## Sb for Si in the film (site 3, with 3 Y and 3 Si as neighbours) at a contact of amorphous Y0.33Si0.67 on Si, sample 4
HSE06+SOC results
segregation energy with respect to a bulk site: -1.42 eV
electron barrier height shift: 0.210 eV

## oxygen on a monolayer of Ta on Ir on Ta(110) at -2% strain
RPA (VASP) results
differential O chemisorption energy (1/2 → 1 ML): -4.20 eV

## P for Si in plane 2 (site 2, with 1 Zr and 4 Si as neighbours) at a contact of amorphous Zr0.50Si0.50 on Si, sample 2
HSE06+SOC results
segregation energy with respect to a bulk site: -0.69 eV
electron barrier height shift: -0.150 eV

## O hopping along O-V(for Si⁴⁺)-CH2(for O) in amorphous SiO2 with an oxygen vacancy (around 63: Si-O-Si 127° and 147°)
HSE06 (VASP, on a learned potential's structure) results
diffusion barrier: 0.39 eV